DFT (r2SCAN) run on an extra C atom in amorphous Ti47N33O20, mean over cells (remark: not checked against measurements; a site's energy may be too low, if the glass itself settled; a most stable site has a host atom moved to another place, and a lower one may have been missed; an unconverged hop may be higher; the chain of hops may not join up in DFT; a learned potential made the glass) finished: ΔZPE of the diffusion activation energy = -0.01 eV
G₀W₀@r2SCAN + r2SCAN+rVV10 relaxation energies run on 2H-MoSe2 (space group P63/mmc), Ba on Mo's site (remark: not converged with the cell's size; a doubtful quasiparticle; not checked against measurements) finished: (+1/0) level relative to the valence band maximum = 0.20 eV
RPBE//rev-vdW-DF2 run on the reaction CCHCHCHC* → CHCHCHC* + C* on Ru/Si-terminated CsCl-type RuSi(110) precovered with 14.4 Si per nm², 0.97 nm² cell (remark: not checked against measurements; the surface itself rearranges) finished: ΔEr (each adsorbed species calculated separately) = 0.67 eV
PBEsol on r2SCAN+rVV10 geometries run on a shorted capacitor of wurtzite Al0.67Sc0.33N (0001) between Mo(110) electrodes, 8 cation planes thick, ordered alloy with zigzag chains of the rarer cation, bcc Mo strained to fit the film, abrupt single-domain model, with 1/3 N removed for each outermost cation at its top interface, polarized away from the top interface (remark: not checked against measurements; includes any change in the interface's reconstruction) finished: energy change from the stoichiometric interface (relative to N2 at 0 K, uncorrected) = 2.02 eV per N removed
ωB97M-V/C-PCM//B3LYP-D4 run on breaking of the In-P bond in a cluster model of InP, In(OH)2(H2O)-PH2, on reaction with HF in the aqueous phase, 2 further explicit waters, etchant at 1 mol/L, an alternative to the lowest path found, a path on which the metal first binds the new group (remark: this method missed its lab check; the metal has fewer neighbors than in many solids, so may react far more easily than its film; the metal may hold too few waters; ωB97M-V's barriers on metals are below measured ones) finished: ΔG‡(25 °C, largest rise from reactants or any earlier minimum) = 98.4 kJ/mol
PBEsol on HSE06 geometries run on ordered Hf0.5Zr0.5O2 (space group No. 7), pair made of Hf-site W and the O self-interstitial, polar orthorhombic phase, Hf and Zr in alternate (001) planes, charge +1, spin 1/2, about C1 symmetry (remark: this charge is never the stable one) finished: net spin magnetization summed over all Hf sites = 0.00 electrons, net spin magnetization summed over all O sites = 1.01 electrons, net spin magnetization summed over all W sites = -0.02 electrons, net spin magnetization summed over all Zr sites = 0.01 electrons
hybrid DFT (HSE06) run on monoclinic HfO2 (space group No. 14), pair made of O-site C and Hf-site Nb, charge +2, spin 1/2, on the O site with 3 Hf at a mean 2.08 Å, about C1 symmetry, nucleus: O with 1 C at 1.40 Å, 1 Nb at 2.19 Å and 2 Hf at 2.23 to 2.24 Å, 1.4 Å from the atom with the most spin finished: atomic p spin population ρp (PAW sphere) = 0.050 electrons
DD-RSH-CAM run on beta-Ga2O3, Ga-site Mg, on the 4i site with 6 O neighbours at a mean 2.00 Å finished: Mg dopant offset from the lattice site at q = +1 = 0.19 Å
r2SCAN ΔSCF on HSE06 geometries run on HfO2 on Si(001), added Cl atom (bonded to 1 Si at 2.14 Å and 1 Hf at 2.73 Å with an angle of 113°; 1.0 Å into the amorphous HfO2 from the interface) at a Si dangling bond (backed by three Si) with added Cl (charge 0; at the interface) in a stack (remark: atoms' shifts narrowly missed their lab check; one small model of the interface) finished: Si-VBM-referenced Cl 2p3/2 binding energy Eb with single-line calibration to experiment = 199.36 eV
DFT (r2SCAN) run on TiSi2 (space group Fddd), free-standing 1.24 nm thick (111) film, with a the shortest axis and c the longest, 20 atomic layers, both faces Si-terminated and cut 0.28 Å above the next Si layer, with 4.4 Cl atoms/nm² adsorbed in an ordered layer on the top face, 300 K, current along [1-10] (remark: not checked against measurements) finished: ballistic conductance divided by width (Gb/W) = 6.73 G₀/nm, ballistic conductance per unit area = 0.420 ×10¹⁵ S/m², ballistic conductance per unit area normalised by its bulk value = 0.676, conductivity relative to bulk at the same constant relaxation time = 0.296
r2SCAN molecular dynamics run on Mo(110), with half a layer of O in threefold hollows (2×1), then modified (added Cl: 3.6 per nm²), recoil ejection of Cl from the surface, kick along the outward normal to the Cl atom, which has 3 Cl-Mo bonds to the surface and is outermost, 1.12 nm² cell at 0 K (remark: not checked against measurements) finished: outward kinetic energy of escaped chlorine (estimated, 4.289 eV recoil) = 0.12 eV, outward kinetic energy of escaped chlorine (estimated, 5.994 eV recoil) = 1.86 eV
rev-vdW-DF2 run on bare (111)-oriented Rh, band of the antisymmetric N-H stretch of NH2 bonded to N and Rh (one mode per cell) at the reacting site after the step N2H4 → NHNH2* + H* (N2H4 dissociates at a bond to H), 1.0 nm² cell (remark: not checked against measurements; the product may have lower forms) finished: absolute IR intensity A per cell (E-field perpendicular to the surface) = 0.0 km/mol
r2SCAN+rVV10 run on zinc blende AlN with C on 4.17% of the anion sites and O on 4.17% of the anion sites, stress-free, Al48C2N44O2 cell finished: average Bader charge of Al = 2.49 e, average Bader charge of N = -2.49 e, average Bader charge of C = -3.07 e, average Bader charge of O = -1.80 e
HSE06-D3(BJ)//r2SCAN+rVV10 with a CCSD(T) cluster correction run on β-Si3N4(0001) with 6.0 NH2 and 6.0 NH per nm², etch step (*N)2(*NH)Si(CH3) + H2O(g) → (*N)2(*NH)Si(OH) + CH4(g) (H2O replacing CH3), 1.50 nm² cell (remark: not checked against measurements) finished: ΔE_ads prior to reaction (< 0 when bound) = -0.48 eV, E_rxn (non-interacting products minus non-interacting reactants) = -1.56 eV, reaction energy from separated reactants to adsorbed products = -1.72 eV, E_des of the gaseous product = 0.16 eV
PW6B95-D3(BJ)//ωB97X-D3(BJ) run on product complex (PC) for Mo(OH)F5 + H2O → Mo(OH)2F4 + HF (protolysis, gas phase), singlet (remark: not checked against measurements) finished: H(298 K) − ΣH(free reactants, 298 K) = -26.9 kJ/mol
r2SCAN+rVV10//rev-vdW-DF2 run on reaction Ni(EtCp)2(g) + 5 CH3CH2OH(g) → Ni(s) + 5 CH3CHO(g) + 7 C2H4(g) (remark: this method missed its lab check, putting depositions too far uphill) finished: ΔEel for the reaction = 6.83 eV, Gibbs free energy of reaction at 200 °C and 1 bar partial pressure of each gas = 1.21 eV, Gibbs free energy of reaction at 300 °C and 1 bar partial pressure of each gas = 0.22 eV, Gibbs free energy of reaction at 400 °C and 1 bar partial pressure of each gas = -0.77 eV